Calculated properties

RPBE ΔSCF on r2SCAN+rVV10 geometries gives an N atom (bonded to 2 C and Sn; one of 2 alike) of intact adsorbed Sn(NMe2)4 on Mo(110), with half a layer of O in threefold hollows (2×1) (coverage 0.89 per nm²) (remark: its lab check passed, but had no case like this; the hole is probably overscreened in this small cell) a binding energy of the N 1s photoemission line (zero at the Fermi level, calibrated using one measured line) of 397.91 eV.
r²SCAN predicts that Co impurity in MoC in P-6m2, no. 187 (element-rich limits at μi = μi(pure element) or where a vacancy formation energy reaches zero, other compounds neglected) (remark: not checked against measurements) has an equilibrium activation energy for diffusion by the interstitial mechanism, relative to its most stable site (Mo-rich limit) of 4.74 eV and an equilibrium activation energy for diffusion by the interstitial mechanism, relative to its most stable site (C-rich limit) of 5.16 eV.
PBE0-D3(BJ)/SMD//B3LYP-D4 gives the aqueous cleavage of the Si-Si bond of SiH2(OH)-SiH2CH3 (a cluster model of carbon-doped silicon) by F⁻ (3 further explicit waters, etchant at 1 mol/L, associative path) (remark: this method missed its lab check; no saddle was found, so a constrained structure stands in for it) a G(TS1) − G(separated reactants) for Si–F formation at 25 °C of 49.7 kJ/mol.
ωB97M-V/SMD//B3LYP-D4 gives the first transition state in the aqueous cleavage of the Si-Ge bond of Si(OSiH3)(GeH3)2-GeH3 (a cluster model of SiGe under its native oxide) by OH⁻ (3 further explicit waters, etchant at 1 mol/L, associative path; at this point: Si-O forms and H transfer) a Si(central)–Ge(leaving) Wiberg index of 0.96, an IAO charge on the central Si atom of 0.62 e, a net atomic charge of the leaving Ge from IAO population analysis of 0.24 e and a Wiberg bond index (WBI) for the incipient Si–O bond of 0.10.
r2SCAN on PBEsol geometries predicts that RhAl (amorphous) (from a melt-quench simulation) (remark: a learned potential made the glass) has a rough Rh-derived fraction of the atom-projected DOS at the Fermi level of 93 % and a rough Al-derived fraction of the atom-projected DOS at the Fermi level of 7 %.
B3LYP-D4/C-PCM gives the second intermediate in the aqueous cleavage of the Si-Si bond of SiF3-SiH3 (a cluster model of silicon) by HF2⁻ (3 further explicit waters, etchant at 1 mol/L, associative path; at this point: adduct) a Si–Si_LG distance (LG: leaving group) of 2.389 Å.
PBEsol on HSE06 geometries predicts that the model's 72 O atoms bonded to two Si in the amorphous SiO2 in a stack of SiO2 on the (001) surface of relaxed Si0.25Ge0.75 (remark: atoms' shifts narrowly missed their lab check; one small model of the interface; the alloy is an ordered stand-in) has a mean initial-state O 1s binding energy shift relative to the average in the amorphous SiO2 interior of -0.02 eV, a minimum O 1s binding energy shift without final-state screening, measured from the average line inside the amorphous SiO2 of -0.26 eV and a maximum initial-state O 1s core-level shift relative to the mean line inside the amorphous SiO2 of 0.26 eV.
r2SCAN+rVV10//rev-vdW-DF2 predicts that the reaction SiH2CH3* → SiHCH3* + H* on Si-terminated TaSi2(10-12) (remark: the same calculation in rev-vdW-DF2 missed its lab check; further bonds break past the saddle) has an activation energy (Ea) relative to the adsorbed reactant state of 0.05 eV.
ωB97M-V/C-PCM//B3LYP-D4 predicts that the aqueous cleavage of the Si-F bond of Si(OSiH3)3-F (a cluster model of fluorinated SiO2) by water (helped by F⁻) (3 additional explicit water molecules, 1 M etchant, associative mechanism) (remark: this method missed its lab check; the change with temperature is unreliable) has a lg(k/s⁻¹) per bond from Eyring theory at 80 °C and c(etchant) = 1 mol/L of 2.9.
PBE0-D3(BJ)//ωB97X-D3(BJ) predicts that the gas-phase dissociative ionization e⁻ + InMe2(NH2) → InMe(NH2)⁺ + CH3 + 2 e⁻ (remark: not checked against measurements) has a thermochemical reaction threshold ΔE(0 K) of 8.84 eV.
ωB97M-V//PBE0-D3(BJ) gives the gas-phase reaction BMe2(NHMe) → BHMe2 + HN=CH2 (remark: not checked against measurements) a ΔH_298K for the reaction of 245.2 kJ/mol, a Gibbs free energy of reaction at 298 K and 1 bar of 195 kJ/mol, a Gibbs free energy of reaction at 500 K and 1 bar of 160 kJ/mol and a Gibbs free energy of reaction at 700 K and 1 bar of 126 kJ/mol.
LAK ΔSCF on r2SCAN geometries gives an O atom (neighbours Ga at 1.84 Å (which has 4 O), Ga at 1.90 Å (5 O), Ga at 1.91 Å (5 O); 3.94 Å from the defect) at an O vacancy holding two H (charge 0; as two H on metals; the missing O was bonded to 3 Ga; nearest metals Ga at 1.7 Å, Ga at 1.9 Å, Ga at 2.1 Å, Ga at 2.9 Å and Ga at 3.2 Å) in amorphous Ga2O3 (a-Ga2O3) (remark: not checked against measurements; a learned potential made the glass) an O 1s core-level binding energy shift relative to the O average in the defect-free film of 0.25 eV.
ωB97M-V//ωB97X-D3(BJ) predicts that LaCl3(AsH3) → LaCl3 + AsH3 (gas phase) (remark: not checked against measurements) has a bond strength (BDE, 0 K) of 0.55 eV.
GGA-PBEsol predicts that the band of the bend of OH bonded to Si (the 2nd highest in wavenumber of 3 such; one mode per cell) at the reacting site before the step O-H* + SiH3(NiPr2) → O-SiH3* + HNiPr2 on amorphous SiO2 with 4.1 OH per nm² (1.5 nm² cell) (remark: not checked against measurements; one small patch, and a learned potential made the glass) has an infrared intensity per cell for polarization perpendicular to the surface of 1.1 km/mol.
transition-state theory with Eckart tunneling on ωB97M-V//ωB97X-D3(BJ) predicts that the formation of SiH3N(CH2)(CH3) and H2 from SiH3N(CH3)2 and a free H atom via gas-phase abstraction has a log10 of the fraction of collisions leading to reaction at 100 °C (high-pressure limit) of -4.1, a log10 of the fraction of collisions leading to reaction at 200 °C (high-pressure limit) of -3.7, a log10 of the fraction of collisions leading to reaction at 300 °C (high-pressure limit) of -3.4 and a log10 of the fraction of collisions leading to reaction at 400 °C (high-pressure limit) of -3.2.
GGA-PBEsol gives H impurity in the Σ17 (410)/[001] symmetrical tilt grain boundary of fcc Cu (solute coverage of one atom per 0.79 nm²) (remark: the same calculation in r2SCAN missed its lab check) an E_seg,min (from a bulk Cu interstitial site, negative if bound) of -0.26 eV.
B2GP-PLYP-D3(BJ)//ωB97X-D3(BJ) predicts that the gas-phase dissociative electron attachment e⁻ + Ti(NMe2)2(OH) → Ti(NMe2)2⁻ + OH (remark: not checked against measurements; spin-contaminated) has a thermochemical reaction threshold ΔE(0 K) of 5.14 eV.
scalar-relativistic Hartree-Fock gives an isolated neutral Ba–W atom pair (most stable electronic state found, E = 0 for the dissociated atoms) (remark: not checked against measurements) a V(r = 0.9 Å) of 514.4 eV, a V(r = 1 Å) of 330.1 eV and a V(r = 1.1 Å) of 215.2 eV.
PBE0-D3(BJ) predicts that gaseous Zr(OiPr)4 has an electric dipole moment of 0.30 D, a highest occupied molecular orbital (HOMO) energy of -7.37 eV, a calculated E_gap (HOMO-LUMO) of 7.09 eV, a ZPVE of 1026.6 kJ/mol, an entropy at 298 K and standard pressure of 734 J/(mol K) and a harmonic wavenumber of the most intense infrared absorption of 1203 cm⁻¹.
r²SCAN gives C on O's site in a stack of monoclinic HfO2(001) between TaC(001) electrodes (1.3 Å from the electrode's outer plane at interface 1, at a site bonded to 2 Hf + 1 Ta, 7.5×10¹³ per cm²) (remark: one site in one model; the defect moves or rebonds away from this site; another form of the defect shifts it differently; only its sign was checked against measurements) a shift in electron barrier height (positive if the EWF increases) of 0.04 eV.
r2SCAN+rVV10 gives the reaction O-H* + GaMe3 → O-GaMe2* + CH4 (first ligand exchange) on Ge(100)-(2×1), with one OH and one H on each dimer, and every OH on the same side of the row (1.28 nm² cell) (remark: not checked against measurements) an adsorption energy prior to reaction, negative for binding of -1.07 eV, a reaction energy from separated reactants to separated products of -1.35 eV, a reaction energy from separated reactants to separated products, best site found of -1.64 eV, a ΔE_rxn from the separated reactants to the adsorbed products, prior to desorption of -1.55 eV and a desorption energy of the gaseous product of 0.20 eV.
RPBE gives silicon solute at the Σ11[1-10](113) symmetrical tilt grain boundary in face-centered cubic aluminum (solute coverage of one atom per 0.93 nm²) (remark: the same calculation in r2SCAN missed its lab check) a minimum segregation energy over all sites, relative to a substitutional site in bulk Al (negative if bound) of -0.10 eV.
r2SCAN ΔSCF on HSE06 geometries predicts that a Hf atom (bonded to 6 O at 2.10 to 2.18 Å; 2.2 Å from the defect's centre; 4.1 Å into the orthorhombic Hf0.5Zr0.5O2 from the interface) at an O vacancy (charge +1; spin moment 1 μB; 3.0 Å into the orthorhombic Hf0.5Zr0.5O2 from the interface) in a stack of o-Hf0.5Zr0.5O2(100) on a-SiO2 (remark: atoms' shifts narrowly missed their lab check; one small model of the interface; the alloy is an ordered stand-in; the mean of any spin-split line; the frozen core made Hf's shifts 21% too large in test molecules) has a core-level Hf 4f binding-energy shift (relative to the mean line inside the orthorhombic Hf0.5Zr0.5O2 without the defect) of -0.36 eV.
ωB97M-V//ωB97X-D3(BJ) gives the gas-phase fragmentation of TaOI2⁺ to O⁺ and neutral TaI2 (remark: not checked against measurements; a ground state's spin is unsure) a dissociation energy D_0 of 13.56 eV.